At the PBEsol level, Ru-site Pd in tetragonal RuCo2NiAl4 (space group P4/mmm) (1/4 substitution) shows an average DOS within approximately ±0.4 eV of the Fermi level of 0.447 states/eV per atom.